Task: estimate the r2SCAN+rVV10 result for the reaction O-Mg(C5H5)* + N2H4 → O-Mg(NHNH2)* + CpH (co-reactant's ligand exchange; following O-H* + MgCp2 → O-Mg(C5H5)* + CpH; the grafted Mg is bonded to one O and one OH of the surface) on α-cristobalite SiO2(101) with 4.9 single silanols per nm² (1.63 nm² cell).
Answer: ZPE correction to the activation energy relative to the adsorbed state -0.14 eV, change in zero-point energy from the separated reactants to the transition state -0.06 eV and ΔZPE of adsorption prior to reaction 0.08 eV

Q: What does r2SCAN+rVV10 give for the etch step (*N)2SiF2 + HF(g) → (*N)SiF3 + *NH (HF breaking the Si-N back bond; once the site has reacted with 1 HF; the site also has a dative bond to *NH2) on NH2/NH-terminated β-Si3N4(0001) (6.0 and 6.0 nm⁻², respectively) (1.50 nm² cell)?
A: The ZPE correction to the activation energy from the adsorbed state is -0.05 eV, the ZPVE correction to the saddle-point energy relative to isolated reactants is 0.00 eV, the ΔZPE_ads (before reaction) is 0.05 eV and the ΔZPE of reaction (separated reactants → product) is 0.13 eV.

Q: What does r2SCAN+rVV10 give for the ligand transfer F* + Zn(CH3)2 → CH3* + ZnF(CH3), which hands CH3 to a top La atom (originally bonded to 9 F) on LaF3 surface with (0001) orientation (1.33 nm² cell)?
A: The ZPE correction to the activation energy from the adsorbed state is -0.06 eV, the ZPVE correction to the saddle-point energy relative to isolated reactants is 0.00 eV and the ΔZPE_ads (before reaction) is 0.05 eV.

Task: estimate the r2SCAN+rVV10 result for the etch step *Al + *NH + HCl(g) + H2O(g) → *Al-Cl + *NH-H + H2O(g) (HCl splitting its H-Cl bond over Al and NH, with H2O as the proton's relay) on AlN(10-10), with one OH on each top Al and one H on each top N (0.93 nm² cell) (remark: the saddle covers only a later part of the step; the surface is metastable, as it has a lower form).
Answer: zero-point energy correction to the barrier relative to the adsorbed reactant 0.04 eV and ΔE_ZPE of the transition state vs. separated reactants 0.19 eV

Task: estimate the r2SCAN+rVV10 result for the reaction AsH2* + H* → AsH* + H2(g) (elimination from an adsorbed fragment; the group's H leaves with the other site's H) at two bonded surface atoms (Ge-AsH2 and Ge-H) on hydrogen-passivated germanium (110) surface outside the reaction site (1.36 nm² cell).
Answer: ΔZPE‡ -0.09 eV

Task: estimate the r2SCAN+rVV10 result for the reaction PCl3(g) → PCl2* + Cl* (dissociative adsorption; PCl2 goes to the Si adatom and Cl to the Si rest atom) at an adatom and the nearest rest atom (bare Si and bare Si) on clean silicon (111) surface with a 2×2 array of adatoms (1.54 nm² cell).
Answer: ZPE correction to the activation barrier, relative to the adsorbed state 0.02 eV, ΔE_ZPE of the TS with respect to the separated reactants 0.03 eV, zero-point vibrational energy (ZPVE) correction to the adsorption energy of the reactant before it reacts 0.01 eV and ΔZPE of reaction (separated reactants → product) 0.05 eV

Q: What does r2SCAN+rVV10 give for the etch step Cl2(g) → Cl (held as an anion, near the surface but with no covalent bond to it) + Cl (on its neighbour Si and a further Ge), with the surface's Si-Ge parted (the first reaction of Cl2 near the Si-Si back bond of (*Ge)(*Si)SiCl2; once the site has reacted with 1 Cl2) on Si0.5Ge0.5(100)-(2×1) with one Cl per dimer atom (1.22 nm² cell) (remark: includes the strain of a crowded layer; one random arrangement of the alloy)?
A: The ZPE correction to the activation energy from the adsorbed state is -0.02 eV, the ZPVE correction to the saddle-point energy relative to isolated reactants is 0.00 eV, the ΔZPE_ads (before reaction) is 0.01 eV and the ΔZPE of reaction (separated reactants → product) is 0.02 eV.

Q: What does r2SCAN+rVV10 give for the reaction Ga(CH3)3(g) + NH2* → NH(Ga(CH3)2)* + CH4(g) (exchange with a surface group; the two bonds swap partners) at a surface Ga atom on otherwise clean GaN(10-10) (a neighbouring N bears H, 1.32 nm² cell) (remark: the saddle covers only a later part of the step)?
A: The ΔZPE‡ from the initial state of the path is -0.18 eV and the ΔE_ZPE of the TS with respect to the separated reactants is -0.05 eV.